Calculated properties

| Formula | Space group | Method | Remark | Result |
|---|---|---|---|---|
| SiTe$_{4}$(2 0 1) surface | P-4 | r²SCAN+rVV10 | perhaps lowered by a distortion | E$_{surf}$ 0.24 J/m² |
| Mg$_{2}$ScTaO$_{6}$ | R3 | r²SCAN+U | - | net magnetic moment μ 0.00 μ_B/atom |